LAK on r²SCAN geometries predicts that an O atom (bonded to 2 In and 2 Zn at 1.92 to 2.28 Å) in amorphous In-Zn oxide (In:Zn = 1:3) (defect-free, quenched sample 6) (remark: such values missed their lab check; a learned potential made the glass) has a quadrupole coupling C_Q of ¹⁷O of -2.37 MHz.
r2SCAN gives CuI (F-43m) (in shear on (111) along [1-10], other stresses relaxed) a distance between the Cu-I neighbours that the load stretches most (at 17.5% shear strain) of 2.625 Å, a distance between the Cu-I neighbours that the load stretches most (at 21% shear strain) of 2.636 Å, a distance between the Cu-I neighbours that the load stretches most (at 24.5% shear strain) of 2.648 Å, a distance between the Cu-I neighbours that the load stretches most (at 28% shear strain) of 2.661 Å, a distance between the Cu-I neighbours that the load stretches most (at 31.5% shear strain) of 2.679 Å and a distance between the Cu-I neighbours that the load stretches most (at 35% shear strain) of 2.701 Å.
ωB97M-V/SMD//B3LYP-D4 predicts that the combined attack of HF and H3O⁺ on a SiH2(OH)-GeH3 cluster representing SiGe with Si–Ge bond rupture in aqueous medium (3 further explicit waters, etchant at 1 mol/L, its parts already together, associative path) (remark: this method missed its lab check; ωB97M-V's barriers for Ge and SiGe are far above those from measured etch rates) has a Gibbs energy barrier at 25 °C (largest rise from the reactants or any minimum reached first) of 83.8 kJ/mol and a log10 of the Eyring rate per bond in s⁻¹ (25 °C, 1 mol/L of preassociated etchant) of -1.9.
ωB97X-D3(BJ) gives the transition state of the gas-phase protolysis Ti(CH3CH(CH3)O)4 + CH3OH → Ti(CH3CH(CH3)O)3(CH3O) + CH3CH(CH3)OH (singlet path) a H-O distance (forming bond) of 1.19 Å and a H-O Mayer bond order (forming bond) of 0.47.
PBEsol predicts that Al- and P-codoped o-Hf0.5Zr0.5O2 (Pca2₁), Al at 6.25% and P at 6.25% of the cation sublattice (stress-free, one quasi-random Hf14Zr14Al2P2O64 cell) (remark: not checked against measurements) has a lattice constant a of 5.251 Å, a lattice constant b of 5.002 Å and a lattice constant c of 5.069 Å.
r2SCAN gives O bound to the W vacancy in cubic tungsten mononitride (#221) (remark: not checked against measurements; the lowest interstitial has a host atom off its site, which may take a high barrier to reach; in the undisturbed crystal it would dissolve less, bind to vacancies much more strongly and perhaps move faster) a log10 of the vacancies per host atom needed to trap half of the O (100 °C) of -32.4, a log10 of the vacancies per host atom needed to trap half of the O (400 °C) of -18.2 and a log10 of the vacancies per host atom needed to trap half of the O (800 °C) of -11.7.
HISS predicts that an O vacancy with added S near the interface of amorphous Al2O3 on amorphous InGa3Zn2O8 (0.7 Å into the amorphous Al2O3 from interface 1) (remark: one site in one model; a metastable level in HSE06; the defect moves or rebonds away from this site; includes a wider rearrangement of the stack; an unsure charge correction; its depth differs with its charge; the same calculation in HSE06 missed its lab check) has a transition level above valence band of amorphous InGa3Zn2O8 (+4/+3) of 1.91 eV.
r²SCAN+rVV10 predicts that the band of the Mo-C stretch of CH3 bonded to Mo (one mode per cell) at the reacting site after the step O-MoCl4* + AlMe3 → O-MoMeCl3* + AlMe2Cl (earlier: MoCl5 binds at O-H and loses Cl as HCl) on hydroxylated α-cristobalite SiO2(101) (single silanols, 4.9 OH/nm²) (1.6 nm² cell) (remark: such values missed their lab check in r2SCAN+rVV10; the product may have lower forms) has a harmonic wavenumber of 520 cm-1 and a harmonic wavenumber with D in place of H of 449 cm-1.
detailed balance with unit sticking on optB88-vdW//rev-vdW-DF2 predicts that SiH2F2 on Si/Ti-terminated Ti5Si3(0001) (remark: the same calculation in rev-vdW-DF2 missed its lab check on binding energies; the program warned about an electronic state) has a log10 of the desorption rate constant in s⁻¹ (200 °C) of -6.2, a log10 of the desorption rate constant in s⁻¹ (300 °C) of -2.1 and a log10 of the desorption rate constant in s⁻¹ (400 °C) of 0.7.
HSE06 gives the silicon-silicon pair (Si_{Al}–Si_{Al}) in corundum (aluminum(III) oxide) (in its lowest form at each charge) (remark: the pair may not be bound; not checked against measurements) a lowest principal value of the elastic dipole (positive if it expands the crystal) (charge +2, Fermi level at the valence band top) of -13.2 eV, a middle principal value of the elastic dipole (positive if it expands the crystal) (charge +2, Fermi level at the valence band top) of -13.0 eV and a highest principal value of the elastic dipole (positive if it expands the crystal) (charge +2, Fermi level at the valence band top) of 4.3 eV.
r²SCAN with semicore states gives an In atom (bonded to 6 O at 2.08 to 2.26 Å) in indium gallium oxide (amorphous, 1 In per 5 Ga) (defect-free, quenched sample 3) (remark: such values missed their lab check, which had only other elements; a learned potential made the glass; the sign means little, as η is near 1) a quadrupole coupling C_Q of ¹¹⁵In of 152 MHz.
TASK on r²SCAN geometries gives wurtzite CdS (P63mc) with Ga on 6.25% of the Cd sites (1.2×10²¹ cm⁻³) (periodic array of neutral dopants, at the undoped r2SCAN+rVV10 lattice, no spin-orbit coupling) (remark: not checked against measurements) a number of free electrons per dopant of 1.
r2SCAN gives palladium at the coincidence-lattice interface of rhodium (111) with the (0001) face of β-phase Si3N4 (substituting on the most open Rh site, one solute atom per 1.56 nm², matched at 25:3 surface cells, rotated by 30°, Si3N4 strained by 2% and 2%) (remark: not checked against measurements; an idealized interface, with no sites tried inside the Si3N4) a segregation energy from a substitutional site in bulk Rh (negative if bound) of -0.51 eV.
r2SCAN predicts that iridium diffusion via vacancies in cubic cobalt disilicide (#225) (on Co's site, paired with a vacancy of Co) (remark: not checked against measurements) has a solute-vacancy binding energy (positive if they attract) of 0.00 eV.
r2SCAN gives orthorhombic iridium monosilicide (#62) (MnP-type structure, axes b < a < c, in shear on (001) along [010], other stresses relaxed) a stiffness of the softest long-wavelength acoustic wave (at 12.2% shear strain) of 5.1 GPa.
PBEsol predicts that polar orthorhombic (Pca21) HfO2 with Lu on 6.25% of the cation sites and compensating vacancies on 1.56% of the O sites ((111) film at +2% biaxial strain, one quasi-random Hf30Lu2O63 cell) (remark: not checked against measurements) has a lattice constant a of 5.278 Å, a lattice constant b of 5.070 Å and a lattice constant c of 5.101 Å.